First-principles data

ωB97M-V/C-PCM//B3LYP-D4 predicts that F⁻-induced Si–C bond rupture in Si(OH)₃-C(SiH₃)₃ (a molecular model of SiC or SiCO) in aqueous media (3 further explicit waters, etchant at 1 mol/L, an alternative to the lowest path found, associative path) (remark: this method missed its lab check) has a Gibbs free energy of activation ΔG‡ at 25 °C for the greatest climb from the reactants or any previously reached minimum of 74.8 kJ/mol.
r2SCAN+rVV10 predicts that the reaction CH3* → CH2* + H* (decomposition of an adsorbed fragment; the group's H moves to a surface Si atom that is two bonds from its site) at two neighbouring top atoms (Si-CH3 and bare Si) on otherwise H-covered 4H-SiC(0001) (0.98 nm² cell) (remark: this method missed its lab check on barriers) has an activation barrier of 1.36 eV and a reverse activation energy of 0.82 eV.
DFT-LDA gives Pca21-phase ZrO₂ doped with 6.25% Gd and 3.12% Ge (cation-site basis) and containing 1.56% compensating O vacancies (O-site basis) (stress-free, one quasi-random Zr29Gd2GeO63 cell, single domain, axis 1 the long one and 3 along the polarization as counted from fluorite) (remark: not checked against measurements) a piezoelectric tensor component e31 of -0.73 C m⁻², a piezoelectric tensor component e32 of -1.54 C m⁻², a piezoelectric tensor component e15 of 0.05 C m⁻² and a piezoelectric tensor component e24 of 0.70 C m⁻².
DFT (r2SCAN) predicts that a Fe substitutional on Ga in rhombohedral ZnInGaO₄ (R3m) (ordered model, neutral, 5 unpaired electrons) has an on-site force constant of Fe along the softest direction of 15.1 eV/Å², an on-site force constant of Fe along the intermediate principal axis of 19.5 eV/Å² and an on-site IFC of Fe (stiffest axis) of 19.5 eV/Å².